formula, space group, system, functional, remark, result
Ge1 Si7, P1, "phosphorus at the silicon position (site 3 of 7), 1 in 28", LAK, doubtful: it includes the strain energy of another functional's geometry, substitution energy E_sub 0.6 eV
Al1 In1 Sb2, P3m1, "neutral aluminum antisite on the antimony site (site 6 of 6), 36-atom cell, from the pure elements", r2SCAN meta-GGA, doubtful: it includes the strain energy of another functional's geometry, defect formation energy 2.4 eV
S5 Sb4 Sc4 Se1 Te6, -, 2D sheet, r2SCAN meta-GGA, doubtful, electron affinity (EA) 4.7 eV
C1 Ge1 Si2, P63mc, "neutral silicon vacancy (3-fold site), 32-atom cell", GFN1-xTB (tight binding), -, average DOS within approximately ±0.4 eV of the Fermi level 0.189 states/eV per atom
As2 Sb2 Se1 Te5, -, 2D sheet, MACE-MPA-0 (machine-learned potential), -, formation energy from the elements -0.1 eV/atom
O6 Pb1 S2 Sr1, Pm, -, DFT (PBE), -, static k value 26
Al2 As1 In3 Sb4, Cm, "lead at the indium position (site 2 of 3), 1 in 9", LAK, doubtful: it includes the strain energy of another functional's geometry, substitution energy E_sub 1.2 eV
WGe2, I4/mmm, "(001) surface, 16.4 Å film", DFT (PBEsol), -, work function φ 4.6 eV